Computed values

Crystal & Space group & Case & Functional & Remark & E$_{f}$ [eV atom⁻¹] \\
\hline
ZnCdS$_{2}$ & P$\bar{3}$m1, No. 164 & - & PBEsol & - & -0.49 \\
SrCoTeO2 & P4/mmm & - & PBE & - & -0.63 \\
AlB$_{3}$As$_{4}$ & Imm2, No. 44 & - & LDA & doubtful: it includes the strain energy of another functional's geometry & 0.55 \\
Al$_{2}$HgSiO$_{6}$ & P$\bar{3}$m1, No. 164 & - & MACE-MPA-0+D3(BJ) (machine-learned potential) & - & -2.18 \\
Al$_{2}$GaInO$_{6}$ & R3, No. 146 & - & SCAN & doubtful: it includes the strain energy of another functional's geometry & -2.64 \\
MoReTe$_{4}$ & - & free-standing 2D crystal & PET-OMAD-S (machine-learned potential) & - & -0.10 \\
ZrNbBa$_{2}$O$_{6}$ & P4/mmm, No. 123 & - & PBE & - & -3.06 \\
Tm4FeS6Se & Cm & - & PBE & - & -1.96 \\